amorphous Al2O3 surface bearing 7.2 OH groups per nm², reaction O-H* + MoO2(acac)2 → O-MoO2(acac)* + Hacac (MoO2(acac)2 = bis(acetylacetonato)dioxomolybdenum) at a full inhibitor layer of aniline (bound by aniline + OH* → C6H6N* + H2O; 4.5 per nm²), less one molecule per cell,, 1.11 nm² supercell; HSE06-D3(BJ)//r2SCAN+rVV10 (remark: not checked against measurements; one patch of a glass that a learned potential made; the slab has a lower form); reaction energy (from the separated reactants to the adsorbed products): -0.48 eV; reaction energy (from the separated reactants to the separated products): 0.05 eV
bare TiN(100), reaction [C3H7Cl2Si]* + MoCl5 → Cl* + [C3H7Cl2Si]MoCl4* at a full inhibitor layer of trichloro(propyl)silane (bound by Si(nPr)Cl3 → SiC3H7Cl2* + Cl*; 1.7 per nm²), 1.78 nm² cell; rev-vdW-DF2//r2SCAN+rVV10 (remark: not checked against measurements; in the adsorbed product the ligand only bridges to the surface); reaction energy (from the separated reactants to the adsorbed products): -2.31 eV
bare Ru(0001) slab, reaction Hf(MeCp)2Me2 → HfC7H10* + C6H7* + CH3* (in which further bonds part too; Hf(MeCp)2Me2 = dimethylbis(methylcyclopentadienyl)hafnium), 1.57 nm² supercell; rev-vdW-DF2//r2SCAN+rVV10 (remark: not checked against measurements; other bonds change too); reaction energy (from the separated reactants to the adsorbed products, with the surface annealed): -3.84 eV
β-Si3N4(0001) with 6.0 Si-H and 6.0 NH per nm², reaction Si-H* + HfCp(NMe2)3 → Si-NMe2* + HfH(C5H5)(NMe2)2 (HfCp(NMe2)3 = (cyclopentadienyl)tris(dimethylamido)hafnium), 1.50 nm² cell; optB88-vdW//r2SCAN+rVV10 (remark: not checked against measurements); reaction energy (from the separated reactants to the adsorbed products): -0.77 eV; reaction energy (from the separated reactants to the separated products): 0.25 eV; desorption energy of the gaseous product: 1.02 eV